Simulation summary

crystal, case, theory, remark, "core-level Co 2p3/2 binding energy (from the Fermi level, calibrated to one measured line) [eV]"
bare (0001)-oriented cobalt surface, "surface Co atom (bonded to H and 9 Co, and to C of the adsorbate; 0.1 Å above the adsorbate-free surface's top heavy atom) beside reacted RuCp2 (split into C10H9Ru (on Co) and H (on Co)), adsorbed at a surface density of 1.19 × 10¹⁴ per cm²", PBEsol ΔSCF on r2SCAN+rVV10 geometries, "its lab check passed, but had no case like this; its calibration, in a metal, may not carry over; other products may be lower; about the mean of a spin-split line", 778.13
adsorbate-free (111) surface of CoSi2 with Si/Co/Si as its top three atomic layers, "surface Co atom (bonded to H and 7 Si; 0.5 Å below the adsorbate-free surface's top heavy atom) beside reacted HI (split into I (on Co and Si) and H (on Co)), adsorbed at a surface density of 0.91 × 10¹⁴ per cm²", r2SCAN ΔSCF on r2SCAN+rVV10 geometries, "its lab check passed, but had no case like this; its calibration, in a metal, may not carry over; other products may be lower", 778.51